First-principles data

Task: estimate the DFT (LDA) result for Ba4LiCu2AgAs4 (Cm) (remark: doubtful: it includes the strain energy of another functional's geometry).
Answer: enthalpy of mixing ΔH_mix from the Amm2 end members Ba₂LiCuAs₂ and Ba₂CuAgAs₂ -8.972 meV atom⁻¹